First-principles data

Q: What does r2SCAN give for a neutral Pd vacancy (4-fold site) in Sr2PtPd3Si4 [C222] (30-atom cell)?
A: The DOS near E<sub>F</sub> (about ±0.4 eV) is 0.444 states/eV per atom.